cubic Sr2VReO6 (space group No. 225) by GGA-PBEsol => magnetic moment 0.02 μB per atom
trigonal LaFeO3 (lanthanum ferrite) (space group No. 156) by GGA-PBE => magnetic moment 1.00 μB per atom; vs experiment: LaFeO3 (orthorhombic perovskite, Pnma): saturation moment per atom 0.0088 μB (single crystal, in a saturating field, weak ferromagnetic moment of canted antiferromagnet, bulk)
hexagonal KBe3NiF9 (space group No. 188) by r²SCAN => magnetic moment 0.14 μB per atom
monoclinic LiBiV2O7 (space group No. 4) by PBE+U => magnetic moment 0.00 μB per atom
Sr2SnRuO6 (space group P4/mmm) by GGA-PBE => magnetic moment 0.20 μB per atom
cubic MnRhCd2 (space group No. 225), at p = 4.5 GPa by LDA (VWN) => magnetic moment 0.89 μB per atom
RuBr3, sheet by r²SCAN => magnetic moment 0.25 μB per atom
MgCuO3 (space group R-3) by GGA-PBE => magnetic moment 0.20 μB per atom
monoclinic Fe2BSb (space group No. 4), (001) in-plane biaxial strain of +0.75% by GGA-PBE => magnetic moment 0.92 μB per atom
hexagonal Mn4S2TeSe (space group No. 187) by AM05 (remark: not the ground state) => magnetic moment 1.91 μB per atom
monoclinic AgCd2FeTe4 (space group No. 8), (001) in-plane biaxial strain of +3% by r²SCAN => magnetic moment 0.55 μB per atom
monoclinic Co2NiSn2S2 (space group No. 12), (001) in-plane biaxial strain of -0.75% by GGA-PBE => magnetic moment 0.21 μB per atom
rhombohedral LiDySe2 (space group No. 166) by HSE => magnetic moment 1.25 μB per atom
tetragonal Ni2SeO (space group No. 123), at p = 2.5 GPa by LAK (remark: doubtful) => magnetic moment 0.89 μB per atom
rhombohedral LaBiFe2O6 (space group No. 146), +1.6% biaxial strain in (0001), no Poisson relaxation by r²SCAN => magnetic moment 1.00 μB per atom
Ga3V2As3 (space group R32) by GGA-PBE => magnetic moment 0.20 μB per atom
orthorhombic MnFePt2 (space group No. 47), uniaxial [010] strain of +0.8% by GGA-PBE => magnetic moment 0.00 μB per atom
VSeTe, nanosheet, with the lattice vectors of MoSeTe by PW91 => magnetic moment 0.33 μB per atom
hexagonal CoCu (space group No. 187), +2.25% biaxial strain in (10-10), no Poisson relaxation by DFT-LDA => magnetic moment 0.75 μB per atom
Fe3Co2Pt7 (space group P-4m2) by RPBE => magnetic moment 1.28 μB per atom
tetragonal MnFe4 (space group No. 139), (001) in-plane biaxial strain of +2% by WC (remark: doubtful) => magnetic moment 1.42 μB per atom
cubic Co (cobalt) (space group No. 227) by GGA-PBE => magnetic moment 1.74 μB per atom; vs experiment: Co (P63/mmc): saturation moment per atom 1.7 μB (0 K)
cubic NaTl2FeF6 (space group No. 225) by r²SCAN => magnetic moment 0.50 μB per atom
rhombohedral MnP2FeO6 (space group No. 146) by GGA-PBE => magnetic moment 0.10 μB per atom